Simulation summary

PBE+D3(BJ) predicts that trigonal ordered In$_{0.5}$Ga$_{0.5}$Se$_{0.75}$Te$_{0.25}$ (P3m1) (under biaxial strain of -1.5% in the (0001) plane) has an ε$_{zz}$ (z normal to the (0001) plane) of 1.053 %.
DFT-PBEsol gives hcp Ti (under biaxial strain of +1.6% in the (0001) plane) an ε$_{zz}$ (z normal to the (0001) plane) of -1.310 %.
DFT (LDA) predicts that trigonal Zn$_3$Cd$_2$MgO$_6$ (P3m1) (under biaxial strain of +2% in the (0001) plane) has an ε$_{zz}$ (z normal to the (0001) plane) of -2.089 %.
DFT-PBEsol predicts that rhombohedral Fe$_6$LiGe$_4$ (R-3m) (under biaxial strain of -1.5% in the (0001) plane) has an ε$_{zz}$ (z normal to the (0001) plane) of 0.990 %.
DFT-PBEsol gives rhombohedral HfCaAs$_2$ (R-3m) (under biaxial strain of -0.5% in the (0001) plane) an ε$_{zz}$ (z normal to the (0001) plane) of 0.431 %.
rev-vdW-DF2 predicts that hexagonal ordered W$_{0.5}$Mo$_{0.5}$Te$_2$ (P-6m2) (under biaxial strain of +1.5% in the (0001) plane) has an ε$_{zz}$ (z normal to the (0001) plane) of -0.767 %.
DFT-PBE gives rhombohedral Al$_2$S$_3$ (R-3c) (under biaxial strain of +3% in the (0001) plane) an ε$_{zz}$ (z normal to the (0001) plane) of -1.685 %.
DFT-PBE predicts that trigonal ordered CrW$_{0.5}$Mo$_{0.5}$N$_2$ (P3m1) (under biaxial strain of +0.8% in the (0001) plane) has an ε$_{zz}$ (z normal to the (0001) plane) of -0.400 %.
rev-vdW-DF2 gives hexagonal ordered Ta$_{0.5}$Nb$_{0.5}$Te$_2$ (P-6m2) (under biaxial strain of +1% in the (0001) plane) an ε$_{zz}$ (z normal to the (0001) plane) of -0.463 %.
rev-vdW-DF2 gives Mo4STe7 (P3m1) (-2.4% biaxial strain in the (0001) plane) an ε$_{zz}$ (z normal to the (0001) plane) of 1.341 %.
DFT-PBEsol predicts that rhombohedral ordered Ga$_{0.5}$Al$_{0.5}$P (R3m) (under biaxial strain of +1.2% in the (0001) plane) has an ε$_{zz}$ (z normal to the (0001) plane) of -0.602 %.
PBE+D3(BJ) gives trigonal ordered MoS$_{0.75}$Se$_{0.75}$Te$_{0.5}$ (P3m1) (under biaxial strain of +0.8% in the (0001) plane) an ε$_{zz}$ (z normal to the (0001) plane) of -0.293 %.
DFT-PBEsol gives hcp La (P63/mmc) (-1.6% biaxial strain in the (0001) plane) an ε$_{zz}$ (z normal to the (0001) plane) of 1.002 %.
DFT-PBEsol gives rhombohedral Sn$_5$Ge$_6$Si$_3$ (R3m) (under biaxial strain of -1.5% in the (0001) plane) an ε$_{zz}$ (z normal to the (0001) plane) of 0.684 %.
DFT-PBE gives hexagonal GaIn$_2$As$_3$ (P6$_3$mc) (under biaxial strain of +1% in the (0001) plane) an ε$_{zz}$ (z normal to the (0001) plane) of -0.438 %.
DFT-PBEsol gives hexagonal-diamond Ge (P6$_3$/mmc) (under biaxial strain of +1.2% in the (0001) plane) an ε$_{zz}$ (z normal to the (0001) plane) of -0.401 %.
DFT-PBEsol predicts that trigonal Zn$_3$S$_2$Se (P3m1) (under biaxial strain of +3.6% in the (0001) plane) has an ε$_{zz}$ (z normal to the (0001) plane) of -2.222 %.
rev-vdW-DF2 predicts that trigonal GeBi$_2$Sb$_2$Te$_7$ (P3m1) (under biaxial strain of +3% in the (0001) plane) has an ε$_{zz}$ (z normal to the (0001) plane) of -3.220 %.
DFT-PBE predicts that hexagonal MoW$_5$N$_6$ (P-6m2) (under biaxial strain of +1.5% in the (0001) plane) has an ε$_{zz}$ (z normal to the (0001) plane) of -1.027 %.
PBE+D3(BJ) gives trigonal ordered In$_{0.25}$Ga$_{0.75}$Te$_{0.5}$Se$_{0.5}$ (P3m1) (under biaxial strain of -1.6% in the (0001) plane) an ε$_{zz}$ (z normal to the (0001) plane) of 0.883 %.
DFT-PBEsol predicts that Ag2TaNbO6 (R3) (-3% biaxial strain in the (0001) plane) has an ε$_{zz}$ (z normal to the (0001) plane) of 3.476 %.
DFT (LDA) predicts that ScInAl2As4 (P3m1) (ε_biax = +0.75% in the (0001) plane) has an ε$_{zz}$ (z normal to the (0001) plane) of -0.581 %.
DFT-PBEsol predicts that wurtzite BeSe (P6$_3$mc) (under biaxial strain of -3% in the (0001) plane) has an ε$_{zz}$ (z normal to the (0001) plane) of 1.093 %.
DFT-r2SCAN gives hexagonal Mo$_5$W$_2$N$_7$ (P-6m2) (under biaxial strain of +1% in the (0001) plane) an ε$_{zz}$ (z normal to the (0001) plane) of -0.640 %.
DFT-PBEsol gives rhombohedral ordered Sn$_{0.5}$Ge$_{0.5}$ (R3m) (under biaxial strain of +2% in the (0001) plane) an ε$_{zz}$ (z normal to the (0001) plane) of -1.145 %.
DFT (LDA) predicts that rhombohedral W$_2$VN$_3$ (R32) (under biaxial strain of +2.4% in the (0001) plane) has an ε$_{zz}$ (z normal to the (0001) plane) of -1.281 %.
DFT-PBEsol predicts that high quartz (SiO$_2$) (under biaxial strain of -2.4% in the (0001) plane) has an ε$_{zz}$ (z normal to the (0001) plane) of 2.789 %.
DFT-PBE gives wurtzite GaAs (under biaxial strain of -3% in the (0001) plane) an ε$_{zz}$ (z normal to the (0001) plane) of 1.123 %.
DFT-PBEsol predicts that trigonal ordered ZnS$_{0.5}$Se$_{0.5}$ (P3m1) (under biaxial strain of -4.5% in the (0001) plane) has an ε$_{zz}$ (z normal to the (0001) plane) of 3.013 %.
PBE+D3(BJ) predicts that hexagonal Mo$_2$WTaSe$_8$ (P-6m2) (under biaxial strain of -1.6% in the (0001) plane) has an ε$_{zz}$ (z normal to the (0001) plane) of 0.598 %.
DFT-PBE gives TaNbN2 (P-3m1) (-1.2% biaxial strain in the (0001) plane) an ε$_{zz}$ (z normal to the (0001) plane) of 0.619 %.
DFT-PBEsol gives hexagonal BiMn (P6$_3$/mmc) (under biaxial strain of +2.4% in the (0001) plane) an ε$_{zz}$ (z normal to the (0001) plane) of -1.854 %.